| Crystal | Symmetry | Theory | Result |
|---|---|---|---|
| GaAl₄P₃As₂ | Imm2, orthorhombic | PET-MAD-S 1.6 (machine-learned potential) | shear modulus (Hill average) 44.37 GPa; Young's modulus (Hill average) 110.8 GPa; Poisson's ratio (Hill average) 0.249; Vickers hardness (empirical estimate) 6.700 GPa; longitudinal speed of sound in a polycrystal 6.380 km/s; transverse speed of sound in a polycrystal 3.689 km/s |
| In₃GaSb₄ | P4̄3m, cubic | PET-OMat-S (machine-learned potential) | shear modulus (Hill average) 18.69 GPa; Young's modulus (Hill average) 47.95 GPa; highest zone-centre vibration of the computed cell 179.2 cm⁻¹; energy of mixing from InSb and GaSb in the F-43m structure 9.58 meV/atom; Poisson's ratio (Hill average) 0.283; Vickers hardness (empirical estimate) 2.822 GPa |